First-principles data

When Ga2NAs [R3m, No. 160] (+2.25% shear, axes [11-20] and [0001]) is calculated with PBE, the ⟨dNN⟩ is 2.112 Å, the minimum first-shell distance around As is 2.361 Å and the distance from As to its farthest first-shell neighbor is 2.485 Å.
We ran PBE on Ga2PAs [Pmc21, No. 26] and found that its distance from Ga to its farthest first-shell neighbor is 2.486 Å.
When KBiHf2O6 [Amm2, No. 38] (biaxial ε∥ = -0.75%, (100) plane) is calculated with PBEsol, the cell parameter a is 8.260 Å, the b-axis length is 5.706 Å, the lattice parameter c is 5.845 Å, the mass density is 8.452 g/cm^3, the ⟨dNN⟩ is 2.124 Å and the minimum first-shell distance around Hf is 2.012 Å.
When a two-dimensional (2D) nanosheet of InSbSeTe2 is calculated with r2SCAN, the theoretical band gap Eg is 0.8 eV.
We ran RPBE on CoAl3 [P4/mmm, No. 123] (remark: without LO-TO splitting) and found that its highest optical phonon frequency at Γ is 304 cm^-1.
We ran r2SCAN on TaSi5C6 [P3m1] and found that its density of states within about 0.4 eV of the Fermi energy is 0.137 states/eV per atom.
When cubic Li3Bi [Fm-3m] is calculated with PBEsol+SOC, the mean atomic volume is 18 Å3/atom.
We ran Tersoff (force field) on SiGe [R3m, No. 160] (biaxial ε∥ = -3%, (11-20) plane) and found that its mean atomic volume is 20 Å3/atom.